Computed values

When ZrCl4 adsorbed on bare Ni(111) (coverage 1.20 per nm², intact) is calculated with vdW-DF2 (remark: the same calculation in r2SCAN+rVV10 missed its lab check), the adsorbate binding energy Eb (more negative = stronger binding) is -0.84 eV. When Ti(OiPr)4 adsorbed on hydroxylated monoclinic HfO2(-111), with 2.3 terminal OH and 2.3 bridging OH per nm² (non-dissociative adsorption, θ = 0.57 nm⁻²) is calculated with RPBE-D3//r²SCAN+rVV10 (remark: not checked against measurements), the adsorbate binding energy Eb (more negative = stronger binding) is -2.44 eV.